With DFT (r2SCAN), we obtain for the (102) Ru₃Si surface (P4/mmm) (terminated by Ru over RuSi) a shift of the outer Ru atoms toward the vacuum, relative to the slab midplane of -0.12 Å.
Calculations on As on C's site next to interstitial H in C (Fd-3m) with hybrid DFT (HSE06) yield a total magnetic moment in charge state +1 of 1 μ_B and a total magnetic moment in charge state 0 of 0 μ_B.